PBEsol gives trigonal ordered W₀.₅Mo₀.₅N (#164) an average DOS within approximately ±0.2 eV of the Fermi level of 0.433 states/eV per atom and an average band velocity magnitude at EF of 7.424 10⁵ m/s.

PBEsol predicts that tetragonal ordered In₀.₅Sc₀.₅N (#123) (same cell size and shape as YScN₂) (remark: doubtful) has an average DOS within approximately ±0.2 eV of the Fermi level of 0.011 states/eV per atom.